Computed values

hexagonal titanium molybdenum tantalum sulfide TiMo2TaS8 (P-6m2); vdW-DF3-opt1; V/N 18.3 Å³ per atom
monoclinic iridium platinum palladium silicide IrPt2PdSi4 (Pm), uniaxially strained by -2.4% along [001]; LDA; calculated band-gap energy 0.00 eV
rhombohedral Bi1 Fe1 O6 Sr1 Zr1 (R3); B1WC (remark: not the ground state); magnetic moment per atom 0.50 μB/atom
Pt3Cu3Ga2 (Pmmm); HSE06; Θ_D (elastic) 312.7 K
Pt2In3 (P-3m1), -1.5% uniaxial strain along [0001]; HSE06; calculated band-gap energy 0.00 eV
hexagonal Mg1 Se1 Sn1 Te1 (P63mc); r2SCANh; calculated direct band gap 1.949 eV
trigonal Hf4 S9 Se1 Sn1 (P3m1); HSE06+D3; electron effective mass m* 0.55 m_0
Sr3Al2O6 (R-3c); MACE-MPA-0 (machine-learned potential); modulus of rigidity (Hill average) 22.49 GPa; VRH-averaged elastic modulus E 60.70 GPa; stiffness matrix element C11 132.9 GPa; stiffness matrix element C12 85.18 GPa; stiffness matrix element C13 28.02 GPa; stiffness matrix element C33 91.62 GPa
trigonal barium molybdenum tungsten oxide BaMoWO6 (P-31c); SevenNet-l3i5 (machine-learned potential); V/N 16.2 Å³ per atom
orthorhombic barium calcium cadmium antimonide BaCaCdSb2 (Cmc21), uniaxially strained by +2% along [100]; PBEsol; energy difference ΔE with respect to the unstrained lattice 2.509 meV per atom; uniaxial tensile stress (negative in compression) 1.256 GPa
rhombohedral titanium vanadium aluminum carbide Ti5VAlC3 (R3m), uniaxially strained by -0.5% along [0001]; PET-OMat-S (machine-learned potential); V/N 13.0 Å³ per atom
Ga3B5N6As2 (Pmm2), on the lattice of Al3B5N6As2; r2SCAN+D3(BJ); calculated band-gap energy 0.00 eV